First-principles data

Within LDA, the Ruddlesden-Popper phase Ca$_4$Sn$_3$O$_{10}$ (stress-free) (remark: not checked against measurements; the Ruddlesden-Popper cell can't hold tilts that may lower it) is found to have an energy relative to 3 perovskite CaSnO3 + 1 rock-salt CaO of 202.0 meV per formula unit.